A Zn atom (bonded to 4 O at 1.91 to 1.97 Å) in amorphous InGaZnO_x (In/Ga/Zn molar ratio 1/2/1) (quenched sample no. 6, free of defects) was studied in HSE06 on r²SCAN geometries (remark: such values missed their lab check; a learned potential made the glass; the sign means little, as η is near 1), where its C_Q(⁶⁷Zn) equals 15.6 MHz. The recoil ejection of MoCl from the surface of Cl-doped ML MoS2, 2.9 nm⁻² of Cl on S sites (single trajectory, E_recoil = 14.76 eV, MoCl with its bridging ligands kicked collectively along the outward normal, 4 Mo–S + 1 Mo–Cl + 2 Cl–Mo bonds to the surface, Mo depth 1.90 Å below the top atom, cell area 1.40 nm², 0 K, leaving fragment = kicked atoms + ligands still attached − any lost) was studied in r²SCAN molecular dynamics, where its rise of the departing fragment at a time of 125.67 fs equals 3.56 Å, its rise of the departing fragment at a time of 151.87 fs equals 4.03 Å, its rise of the departing fragment at a time of 183.35 fs equals 4.51 Å, its rise of the departing fragment at a time of 230.36 fs equals 5.01 Å, its rise of the departing fragment at a time of 287.92 fs equals 5.50 Å and its rise of the departing fragment at a time of 351.61 fs equals 6.01 Å. the gas-phase ligand exchange TiH2F2 + AlH3 → TiH3F + AlH2F was studied in PBE0-D3(BJ)//ωB97X-D3(BJ) (remark: not checked against measurements), where its molar reaction enthalpy Δ_rH at T = 298 K equals 50.1 kJ/mol. An O atom (bonded to 2 In and 1 Ga; 2.87 Å from the defect) at an O vacancy holding one H (charge +1; as H on metal; the missing O was bonded to 2 Ga and 1 Zn; nearest metals Ga at 1.8 Å, Zn at 1.9 Å, Ga at 2.8 Å, Ga at 3.2 Å and In at 3.5 Å) in amorphous In-Ga-Zn oxide (In:Ga:Zn = 10:1:1) was studied in LAK on r²SCAN geometries (remark: such values missed their lab check; a learned potential made the glass), where its C_Q (e²qQ/h) of ¹⁷O equals 4.48 MHz.